Crystal; System; Theory; Remark; Result
amorphous oxide with a metal composition of In:Ga:Zn = 1:2:1; H on metal at an O vacancy holding one H (charge +1); HSE06 on r²SCAN geometries; "such values missed their lab check, which had only other elements; a learned potential made the glass; some sites include a lasting rearrangement of the glass"; "site-averaged ²H NMR quadrupolar coupling magnitude C_Q (24 sites) 0.070 MHz; ²H nuclear quadrupole coupling constant C_Q (absolute value, minimum over 24 sites) 0.042 MHz; upper end of the range of ²H C_Q magnitudes at 24 sites 0.092 MHz; 1σ spread in the magnitude of C_Q(²H) across 24 sites 0.013 MHz; ²H quadrupole coupling constant magnitude C_Q averaged over the 8 sites where the ²H bonds to 1 Ga 0.074 MHz; mean magnitude of the nuclear quadrupole coupling constant C_Q of ²H over the 3 sites bonded to 1 Ga and 1 Zn 0.077 MHz"
amorphous oxide with a metal composition of In:Ga:Zn = 1:1:4; "hydroxyl's H at interstitial H (charge -1; with two electrons trapped on metals)"; LAK on r²SCAN geometries; "such values missed their lab check, which had only other elements; a learned potential made the glass; most sites may ionize in a larger cell; some sites aren't minima in HSE06; some sites include a lasting rearrangement of the glass; most sites are probably less stable than at charge +1"; "site-averaged ²H NMR quadrupolar coupling magnitude C_Q (26 sites) 0.238 MHz; ²H nuclear quadrupole coupling constant C_Q (absolute value, minimum over 26 sites) 0.138 MHz; upper end of the range of ²H C_Q magnitudes at 26 sites 0.313 MHz; 1σ spread in the magnitude of C_Q(²H) across 26 sites 0.051 MHz; mean magnitude of the ²H quadrupolar coupling constant C_Q over the 5 sites whose O is bonded to 1 Ga and 2 Zn 0.234 MHz; mean magnitude of the ²H quadrupolar coupling constant C_Q over the 3 sites whose O is bonded to 1 In and 1 Zn 0.247 MHz"
amorphous In-Ga-Zn oxide (In:Ga:Zn = 4:1:1); H on metal at interstitial H (charge -1); HSE06 on r²SCAN geometries; "such values missed their lab check, which had only other elements; a learned potential made the glass; some sites aren't minima in HSE06; some sites include a lasting rearrangement of the glass; most sites probably have a lower form"; "site-averaged ²H NMR quadrupolar coupling magnitude C_Q (28 sites) 0.058 MHz; ²H nuclear quadrupole coupling constant C_Q (absolute value, minimum over 28 sites) 0.028 MHz; upper end of the range of ²H C_Q magnitudes at 28 sites 0.081 MHz; 1σ spread in the magnitude of C_Q(²H) across 28 sites 0.015 MHz; ²H quadrupole coupling constant magnitude C_Q averaged over the 7 sites where the ²H bonds to 2 In 0.054 MHz"
amorphous oxide with a metal composition of In:Ga:Zn = 5:1:6; "H on metal at an O vacancy holding one H (charge -1; with two electrons trapped on metals)"; LAK on r²SCAN geometries; "such values missed their lab check, which had only other elements; a learned potential made the glass; most sites may ionize in a larger cell; some sites aren't minima in HSE06; some sites include a lasting rearrangement of the glass; most sites are probably less stable than at charge +1"; "mean magnitude of the nuclear quadrupole coupling constant C_Q of ²H over the 10 sites bonded to 1 In and 1 Zn 0.062 MHz; ²H quadrupole coupling constant magnitude C_Q averaged over the 3 sites where the ²H bonds to 2 Zn 0.075 MHz"
non-crystalline Ga-Zn oxide of metal composition Ga:Zn = 1:5; hydroxyl's H at interstitial H (charge +1); LAK on r²SCAN geometries; "such values missed their lab check, which had only other elements; a learned potential made the glass; some sites include a lasting rearrangement of the glass"; "site-averaged ²H NMR quadrupolar coupling magnitude C_Q (28 sites) 0.240 MHz; ²H nuclear quadrupole coupling constant C_Q (absolute value, minimum over 28 sites) 0.162 MHz; upper end of the range of ²H C_Q magnitudes at 28 sites 0.299 MHz; 1σ spread in the magnitude of C_Q(²H) across 28 sites 0.047 MHz; mean magnitude of the ²H quadrupolar coupling constant C_Q over the 5 sites whose O is bonded to 1 Ga and 2 Zn 0.237 MHz; average of abs(C_Q) for hydrogen-2 over the 19 sites where the O it is bound to is bonded to 3 Zn 0.244 MHz"
non-crystalline In-Ga oxide of metal composition In:Ga = 1:2; H on metal at an O vacancy holding one H (charge +1); r2SCAN meta-GGA; "such values missed their lab check, which had only other elements; a learned potential made the glass; some sites aren't minima in HSE06; some sites include a lasting rearrangement of the glass"; "mean magnitude of the nuclear quadrupole coupling constant C_Q of ²H over the 3 sites bonded to 2 In and 1 Ga 0.061 MHz; mean magnitude of the nuclear quadrupole coupling constant C_Q of ²H over the 7 sites bonded to 1 In and 1 Ga 0.069 MHz"
amorphous oxide with a metal composition of In:Ga:Zn = 2:1:2; H on metal at an O vacancy holding two H (charge 0); LAK on r²SCAN geometries; "such values missed their lab check, which had only other elements; a learned potential made the glass; some sites include a lasting rearrangement of the glass"; "site-averaged ²H NMR quadrupolar coupling magnitude C_Q (14 sites) 0.062 MHz; ²H nuclear quadrupole coupling constant C_Q (absolute value, minimum over 14 sites) 0.028 MHz; upper end of the range of ²H C_Q magnitudes at 14 sites 0.090 MHz; 1σ spread in the magnitude of C_Q(²H) across 14 sites 0.016 MHz"
amorphous oxide with a metal composition of In:Ga:Zn = 4:2:3; hydroxyl's H at interstitial H (charge +1); LAK on r²SCAN geometries; "such values missed their lab check, which had only other elements; a learned potential made the glass; some sites aren't minima in HSE06; some sites include a lasting rearrangement of the glass"; "site-averaged ²H NMR quadrupolar coupling magnitude C_Q (24 sites) 0.228 MHz; ²H nuclear quadrupole coupling constant C_Q (absolute value, minimum over 24 sites) 0.130 MHz; upper end of the range of ²H C_Q magnitudes at 24 sites 0.301 MHz; 1σ spread in the magnitude of C_Q(²H) across 24 sites 0.050 MHz; average of abs(C_Q) for hydrogen-2 over the 4 sites where the O it is bound to is bonded to 3 In 0.254 MHz"
amorphous oxide with a metal composition of In:Ga:Zn = 2:1:1; "hydroxyl's H at interstitial H (charge -1; with two electrons trapped on metals)"; r2SCAN meta-GGA; "such values missed their lab check, which had only other elements; a learned potential made the glass; most sites may ionize in a larger cell; some sites aren't minima in HSE06; most sites include a lasting rearrangement of the glass; most sites are probably less stable than at charge +1"; "site-averaged ²H NMR quadrupolar coupling magnitude C_Q (33 sites) 0.239 MHz; ²H nuclear quadrupole coupling constant C_Q (absolute value, minimum over 33 sites) 0.095 MHz; upper end of the range of ²H C_Q magnitudes at 33 sites 0.300 MHz; 1σ spread in the magnitude of C_Q(²H) across 33 sites 0.049 MHz; mean magnitude of the ²H quadrupolar coupling constant C_Q over the 6 sites whose O is bonded to 2 In and 1 Zn 0.254 MHz"
amorphous InGaZnO4 of low density (4.75 g/cm³); hydroxyl's H at interstitial H (charge +1); LAK on r²SCAN geometries; "such values missed their lab check, which had only other elements; a learned potential made the glass; some sites aren't minima in HSE06; some sites include a lasting rearrangement of the glass"; "site-averaged ²H NMR quadrupolar coupling magnitude C_Q (33 sites) 0.254 MHz; ²H nuclear quadrupole coupling constant C_Q (absolute value, minimum over 33 sites) 0.111 MHz; upper end of the range of ²H C_Q magnitudes at 33 sites 0.313 MHz; 1σ spread in the magnitude of C_Q(²H) across 33 sites 0.050 MHz"
non-crystalline Ga-Zn oxide of metal composition Ga:Zn = 1:1; H on metal at interstitial H (charge -1); r2SCAN meta-GGA; "such values missed their lab check, which had only other elements; a learned potential made the glass; some sites aren't minima in HSE06; some sites include a lasting rearrangement of the glass; most sites probably have a lower form"; ²H quadrupole coupling constant magnitude C_Q averaged over the 19 sites where the ²H bonds to 2 Zn 0.059 MHz